Formula, System, Method, Remark, Interatomic distance between the newly bonded Ge and Cl atoms in the product [Å], Interatomic distance between the newly bonded Ge and H atoms in the product [Å]
(2×1)-reconstructed Si0.5Ge0.5(100) surface with each dimer atom terminated by one chlorine atom, "etch step (*Ge)(*Si)GeCl2 + HCl(g) → (*Si)GeCl3 + *GeH (HCl breaking the Ge-Ge back bond; once the site has reacted with 1 Cl2), at the Ge that starts bonded to Cl at 2.18, Cl at 2.27, Si at 2.44 and Ge at 2.52 Å, whose 2.52 Å bond breaks, 1.22 nm² cell", r2SCAN+rVV10, includes the strain of a crowded layer; one random arrangement of the alloy, 2.16, 1.53